DFT results

According to r²SCAN, SiC (P6_3/mmc, #194) (remark: doubtful: it includes the strain energy of another functional's geometry) has an energy per atom referenced to the P63mc structure of 888.8 meV/atom.